CsNiP₃O₉ (P6̄c2, #188)
functional: PBE+U
energy of formation: -2.50 eV/atom